{"compound": "Tl2PbHfSe4", "space_group": "C2/c", "system": "neutral hafnium self-interstitial, 32-atom cell, chemical potentials of the pure elements", "method": "HSE", "remark": "doubtful: it includes the strain energy of another functional's geometry", "formation energy [eV]": 2.4}
{"compound": "In4SbTe3", "space_group": "I4/mmm", "method": "r²SCAN", "formation energy [eV per atom]": -0.3}
{"compound": "Mg5VO6(010) slab", "space_group": "C2/m", "system": "4.5 Å thick", "method": "r2SCAN+D3(BJ)-ATM", "remark": "doubtful", "work function [eV]": 3.0}
{"compound": "Zr3HfTi2Ge2P", "space_group": "Amm2", "method": "GGA-PBEsol", "formation energy [eV per atom]": -1.0}
{"compound": "Y2PdGa2(010) slab", "space_group": "C2/m", "system": "6.4 Å thick", "method": "GGA-PBEsol", "surface energy [J/m²]": 1.5}
{"compound": "MnGe2", "space_group": "I4/mcm", "method": "r²SCAN", "density of states within about 0.4 eV of the Fermi level [states/eV per atom]": 0.448, "spin polarisation near the Fermi level [%]": -15.71, "largest spin moment on one atom [μB]": 2.504}
{"compound": "K2SrZn2Se3S", "space_group": "Cm", "method": "PBEsol+D3(BJ)", "remark": "doubtful: it includes the strain energy of another functional's geometry", "formation energy [eV per atom]": -1.2}
{"compound": "germanous oxide", "system": "aluminum-for-germanium substitution in a sheet, 12.5% Al doping", "method": "HISS", "remark": "doubtful", "electron affinity [eV]": 2.9}
{"compound": "Ba3Pd3Cu", "system": "(001) film, about 15 Å thick (on the ordered crystal's own axes), with Au for the outermost Pd", "method": "r²SCAN", "density of states within about 0.2 eV of the Fermi level [states/eV per atom]": 0.659}
{"compound": "NiAs-type baria", "system": "titanium-for-barium substitution, substitution level 1/18", "method": "rev-vdW-DF2", "remark": "doubtful: it includes the strain energy of another functional's geometry", "substitution energy [eV]": 1.9}
{"compound": "CaPtSiGe2(100) slab", "space_group": "I4mm", "system": "13.1 Å thick", "method": "LDA", "work function [eV]": 4.2}
{"compound": "ordered In0.2Ga0.8Sb", "space_group": "Imm2", "method": "GW (G0W0 from r2SCAN)", "calculated band gap [eV]": 0.7}
{"compound": "V5W11", "space_group": "P4/mmm", "system": "neutral missing tungsten atom (site 1 of 4), 32-atom host supercell", "method": "r²SCAN", "density of states within about 0.4 eV of the Fermi level [states/eV per atom]": 0.639}
{"compound": "Mg5Rh6Si", "space_group": "Cmmm", "system": "(010) surface, 19.3 Å film", "method": "SevenNet-0 (machine-learned potential)", "surface energy [J/m²]": 1.8}
{"compound": "BeCd4Se5", "space_group": "I-4", "system": "arsenic-for-selenium substitution (next to 4 Cd), substitution level 1/15", "method": "HSE", "calculated widest gap near the Fermi level [eV]": 0.992, "calculated gap between filled and empty levels [eV]": 0.380, "net spin moment of the cell [μB]": 1, "largest spin moment on one atom [μB]": 0.395}
{"compound": "Pt4Cu2Al9", "space_group": "P3m1", "system": "neutral missing platinum atom (site 1 of 4), 45-atom cell, chemical potentials of the pure elements", "method": "r2SCAN+D3(BJ)-ATM+SOC", "remark": "doubtful: it includes the strain energy of another functional's geometry", "formation energy [eV]": 3.5}